* PdZrAs2 (P4/nmm), (100) surface, 7.7 Å film: DFT (r2SCAN) average distance from each atom to its closest neighbor 2.585 Å, slab thickness d between the centres of the outermost atoms 6.203 Å, closest atom–atom distance 2.432 Å
* Cu₃BeS₄ (P4̄3m): hybrid DFT (HSE06) (remark: doubtful: it includes the strain energy of another functional's geometry) formation enthalpy -0.35 eV per atom
* Ti₇ZrC₄ (Pm), V_{C}× (site 1 of 3), 36-atom cell, from the pure elements: r2SCAN+SOC (remark: doubtful: it includes the strain energy of another functional's geometry) defect formation energy 2.99 eV
* SnV, (101̄1) thin film, about 8 Å thick, with Pb for the outermost Sn: DFT-PBEsol total magnetic moment per atom 0.02 μ_B/atom
* Co₄RhTi (F4̄3m): DFT (r2SCAN) (remark: doubtful) N(E) within ~0.4 eV of E_F 0.976 states/eV per atom, electron spin polarization in an energy window around E_F -56.47 %, max. atomic spin moment m_s 1.882 Bohr magnetons
* SnAu₈ (001) surface (I4/mmm), 6.1 Å film: PET-OMat-S (machine-learned potential) surface formation energy 0.72 J/m^2
* U2Ir2In (P4/mbm), (100) surface, 7.6 Å film: DFT (r2SCAN) total magnetic moment per atom 0.89 μ_B/atom
* Sn₂PbSrO₆ (Imm2), V_{Sn}×, 30-atom cell: DD-r2SCANH computed gap between the highest occupied and lowest unoccupied levels 1.708 eV
* Al₃Ga₃Y₂ (R3̄m): DFT (r2SCAN) N(E) within ~0.4 eV of E_F 0.331 states/eV per atom
* FeMnTa₂ (110) surface (P4/mmm), 6.4 Å film: DFT (r2SCAN) total magnetic moment per atom 0.63 μ_B/atom
* AuPtCa₂ (010) surface (P2₁/m), 8.8 Å film: hybrid DFT (HSE06) (remark: doubtful: it includes the strain energy of another functional's geometry) surface formation energy 0.82 J/m^2
* ReMoTiS₆, Mo_{S}× (next to 1 Re and 2 Ti) in a sheet, 27-atom cell: hybrid DFT (HSE06) N(E) within ~0.4 eV of E_F 0.101 states/eV per atom
* AlCoTaLi (110) surface (F4̄3m), 12.5 Å film: DFT-PBEsol surface formation energy 2.37 J/m^2
* TaPtSe2Te2 (P-3m1), neutral Se vacancy, 24-atom cell: hybrid DFT (HSE06) N(E) within ~0.4 eV of E_F 0.389 states/eV per atom
* WNb₄Si₃ (100) surface (I4/mcm), 9.9 Å film: DFT-PBEsol surface formation energy 2.82 J/m^2
* Ga₈Te₂Se₅S (P1), As_{Te} (site 2 of 2), 1 in 4: rVV10 (remark: doubtful) substitutional energy 0.57 eV
* AlZnLa (Pnma), Oᵢ×, 24-atom cell, from the pure elements: MACE-MPA-0 (machine-learned potential) defect formation energy -4.50 eV
* BaLaTe2 (P4/mmm), neutral Ba-on-La antisite, 32-atom cell: v2-sregTM N(E) within ~0.4 eV of E_F 0.495 states/eV per atom
* Cd₂PbSTe₂ (P3m1), Zn_{Cd} (next to 4 Te), 1 in 8: DFT (r2SCAN) substitutional energy 0.13 eV
* CsMg₄SbBi₂ (P4/mmm), Biᵢ×, 32-atom cell, from the pure elements: DFT-PBEsol (remark: doubtful) defect formation energy 1.45 eV
* IrFe₃Si₄ (R3), Fe_{Ir}×, 32-atom cell: HISS N(E) within ~0.4 eV of E_F 0.177 states/eV per atom, electron spin polarization in an energy window around E_F 16.59 %, net μ_spin per cell 20.74 Bohr magnetons, max. atomic spin moment m_s 2.190 Bohr magnetons
* GaHg₂AgS₂Se₂ (Cm): hybrid DFT (HSE06) cell volume per atom 25.7 Å3/atom
* Na2TiO3 (C2/c): DFT (r2SCAN) computed lowest direct bandgap 4.231 eV
* Zr6MnSnPb (P-6): PBEsol+DMFT maximum dynamically screened moment of a d shell in the paramagnetic state 0.442 Bohr magnetons, maximum short-time (τ = 0) d-shell moment 2.056 Bohr magnetons, quasiparticle mass enhancement factor m*/m_b 1.089
* mercury indium sulfide (I4₁/amd), V_{In}×, 28-atom cell, from the pure elements: DFT (r2SCAN) defect formation energy 6.04 eV
* Bi₃Sb₉Se₁₁ClTe₆ (Cm): r2SCAN+D3(BJ) unit-cell edge length a 7.200 Å, b-axis length 12.62 Å, c-axis lattice parameter 19.71 Å
* Cu₄AuAgI₄Br₄ (Imm2): BLYP (remark: doubtful: it includes the strain energy of another functional's geometry) formation enthalpy -0.29 eV per atom
* AlAg₅La₆, (010) thin film, about 8 Å thick ({110} on the underlying cubic axes): DFT (r2SCAN) N(E) within ~0.2 eV of E_F 0.968 states/eV per atom
* TlAsTe₂ (R3m): DFT-PBEsol frequency of the lowest Γ-point optical mode (negative values denote imaginary frequencies) 46.50 cm^-1
* RhTa (100) surface (Pmma), 20.4 Å film: WC N(E) within ~0.2 eV of E_F 0.736 states/eV per atom
* AgSrBa₂ (Pnma): BLYP (remark: doubtful: it includes the strain energy of another functional's geometry) formation enthalpy -0.26 eV per atom
* lutetium niobate (001) surface (C2/m), 13.5 Å film: HISS+SOC E_vac − E_CBM 3.55 eV